the reaction Ta(CH3)2(NH3)Cl2* → Ta(CH3)2(NH2)Cl2* + H* on N-terminated ε-TaN(10-11)
functional: harmonic transition-state theory on RPBE//rev-vdW-DF2
remark: further bonds break past the saddle
log10 k_f(200 °C) in s⁻¹: 3.4
log10 k_f(300 °C) in s⁻¹: 5.0
log10 k_f(400 °C) in s⁻¹: 6.2
log10 of the reverse rate constant in s⁻¹ at 300 °C, per site at unit coverages: -3.0

reaction MoO(Cp)* → MoO* + (Cp)* on Mo(110)
functional: harmonic transition-state theory on RPBE//rev-vdW-DF2
log10 k_f(200 °C) in s⁻¹: 3.2
log10 k_f(300 °C) in s⁻¹: 5.0
log10 k_f(400 °C) in s⁻¹: 6.2
log10 of the reverse rate constant in s⁻¹ at 300 °C, per site at unit coverages: 8.0

elementary step Ti(CH₃CH(CH₃)O)* ⟶ Ti* + CH₃CH(CH₃)O* on N/Ti-terminated TiN(100)
functional: harmonic transition-state theory on r2SCAN+rVV10//rev-vdW-DF2
remark: the same calculation in rev-vdW-DF2 missed its lab check on barriers
log10 k_f(200 °C) in s⁻¹: -4.2
log10 k_f(300 °C) in s⁻¹: -1.3
log10 k_f(400 °C) in s⁻¹: 0.7
log10 of the reverse rate constant in s⁻¹ at 300 °C, per site at unit coverages: 11.3

surface step TaBr₅* + H* ⟶ TaBr₄* + HBr* on TaSi₂(101̄2) terminated by Si
functional: harmonic transition-state theory on RPBE//rev-vdW-DF2
remark: the barrier may be far too high, as the path may not begin at the reactant's lowest pose
log10 of the site-normalized forward rate constant in s⁻¹ at unit coverages, 200 °C: 0.2
log10 of the site-normalized forward rate constant in s⁻¹ at unit coverages, 300 °C: 2.5
log10 of the site-normalized forward rate constant in s⁻¹ at unit coverages, 400 °C: 4.2
log10 of the reverse rate constant in s⁻¹ at 300 °C, per site at unit coverages: 4.2

the reaction cyclo[CH2CH2CH2CH2CH]* → cyclo[CH2CH2CH2CHCH]* + H* on Ni/Si-terminated NiSi(010) (axes b < a < c)
functional: harmonic transition-state theory on rev-vdW-DF2
remark: this method missed its lab check on barriers
log10 k_f(200 °C) in s⁻¹: 3.2
log10 k_f(300 °C) in s⁻¹: 4.9
log10 k_f(400 °C) in s⁻¹: 6.1
log10 of the reverse rate constant in s⁻¹ at 300 °C, per site at unit coverages: 0.6

the reaction Ti(CH3CH(CH2)CH3)Br3* + H* → TiBr3* + CH3CH(CH3)CH3* on Al-terminated Al3Ti(110)
functional: harmonic transition-state theory on r2SCAN+rVV10//rev-vdW-DF2
remark: the same calculation in rev-vdW-DF2 missed its lab check on barriers
log10 of the site-normalized forward rate constant in s⁻¹ at unit coverages, 200 °C: 5.0
log10 of the site-normalized forward rate constant in s⁻¹ at unit coverages, 300 °C: 6.6
log10 of the site-normalized forward rate constant in s⁻¹ at unit coverages, 400 °C: 7.7

reaction Al(C2H5)2(EtCp)* → Al(C2H5)(EtCp)* + C2H5* on Al-terminated RuAl(100)
functional: harmonic transition-state theory on optB88-vdW//rev-vdW-DF2
remark: the same calculation in rev-vdW-DF2 missed its lab check on barriers
log10 k_f(200 °C) in s⁻¹: 6.1
log10 k_f(300 °C) in s⁻¹: 7.4
log10 k_f(400 °C) in s⁻¹: 8.4
log10 of the reverse rate constant in s⁻¹ at 300 °C, per site at unit coverages: 7.2
log10 of the reactive sticking probability at 300 °C: 0.0

reaction Cu(cod)* → Cu* + cod* on Cu(111), cod: 1,5-cyclooctadiene
functional: harmonic transition-state theory on RPBE//rev-vdW-DF2
log10 k_f(200 °C) in s⁻¹: 4.2
log10 k_f(300 °C) in s⁻¹: 5.7
log10 k_f(400 °C) in s⁻¹: 6.8
log10 of the reverse rate constant in s⁻¹ at 300 °C, per site at unit coverages: 12.6

surface dissociation step CH₃CH₂CH₂CH* + * → CH₃CH₂CH₂C* + H* on Co/Si-terminated CoSi(100)
functional: harmonic transition-state theory on optB88-vdW//rev-vdW-DF2
remark: the same calculation in rev-vdW-DF2 missed its lab check on barriers
log10 k_f(200 °C) in s⁻¹: 6.9
log10 k_f(300 °C) in s⁻¹: 8.0
log10 k_f(400 °C) in s⁻¹: 8.8
log10 of the reverse rate constant in s⁻¹ at 300 °C, per site at unit coverages: 9.3

loss of one H atom from adsorbed BH₂N(CH₃)₂ to the W(110) surface, leaving BHN(CH₃)₂* and H*
functional: harmonic transition-state theory on RPBE//rev-vdW-DF2
log10 k_f(200 °C) in s⁻¹: 10.4
log10 k_f(300 °C) in s⁻¹: 11.0
log10 k_f(400 °C) in s⁻¹: 11.5
log10 of the reverse rate constant in s⁻¹ at 300 °C, per site at unit coverages: 8.5
log10 of the reactive sticking probability at 300 °C: 0.0

loss of one F atom from adsorbed RhF₃ to the Rh(111) surface, leaving RhF₂* and F*
functional: harmonic transition-state theory on rev-vdW-DF2
remark: this method missed its lab check on barriers; the saddle is mainly another motion than the bond's breaking
log10 k_f(200 °C) in s⁻¹: 7.3
log10 k_f(300 °C) in s⁻¹: 8.3
log10 k_f(400 °C) in s⁻¹: 8.9
log10 of the reverse rate constant in s⁻¹ at 300 °C, per site at unit coverages: 7.6

the reaction cyclo[CH(O)CHCHCHCH]* → (Cp)* + O* on Ru(10-11)
functional: harmonic transition-state theory on RPBE//rev-vdW-DF2
log10 k_f(200 °C) in s⁻¹: 7.6
log10 k_f(300 °C) in s⁻¹: 8.6
log10 k_f(400 °C) in s⁻¹: 9.3
log10 of the reverse rate constant in s⁻¹ at 300 °C, per site at unit coverages: -3.1

dissociation of adsorbed CH₂NC into adsorbed CH₂ and CN on the Si-terminated NiSi₂(111) surface
functional: harmonic transition-state theory on RPBE//rev-vdW-DF2
log10 k_f(200 °C) in s⁻¹: 4.6
log10 k_f(300 °C) in s⁻¹: 6.3
log10 k_f(400 °C) in s⁻¹: 7.5
log10 of the reverse rate constant in s⁻¹ at 300 °C, per site at unit coverages: 2.5

reaction Hf(N(CH3)2)(NH)* + H* → Hf(NH)* + HN(CH3)2* on Hf/N-terminated HfN(100)
functional: harmonic transition-state theory on RPBE//rev-vdW-DF2
remark: the program warned about an electronic state; the saddle is only one stage's, and another may be higher; DFT didn't follow the whole path
log10 of the site-normalized forward rate constant in s⁻¹ at unit coverages, 200 °C: -8.1
log10 of the site-normalized forward rate constant in s⁻¹ at unit coverages, 300 °C: -4.2
log10 of the site-normalized forward rate constant in s⁻¹ at unit coverages, 400 °C: -1.5
log10 of the reverse rate constant in s⁻¹ at 300 °C, per site at unit coverages: 9.8

the reaction Al(CH3CH(CH2)CH3)(acac)* → Al(CH3CH(CH2)CH3)* + acac* on Al/Rh-terminated RhAl(110), acac: acetylacetonate
functional: harmonic transition-state theory on RPBE//rev-vdW-DF2
remark: no saddle was found on the path
log10 k_f(200 °C) in s⁻¹: 0.4
log10 k_f(300 °C) in s⁻¹: 2.9
log10 k_f(400 °C) in s⁻¹: 4.7
log10 of the reverse rate constant in s⁻¹ at 300 °C, per site at unit coverages: 6.3

dissociation of adsorbed Ir(cyclo[C(CH₂)CHCHCHCH]) into Ir* and cyclo[C(CH₂)CHCHCHCH]* on Ir(211)
functional: harmonic transition-state theory on rev-vdW-DF2
remark: this method missed its lab check on barriers
log10 k_f(200 °C) in s⁻¹: 2.3
log10 k_f(300 °C) in s⁻¹: 4.2
log10 k_f(400 °C) in s⁻¹: 5.6
log10 of the reverse rate constant in s⁻¹ at 300 °C, per site at unit coverages: 7.9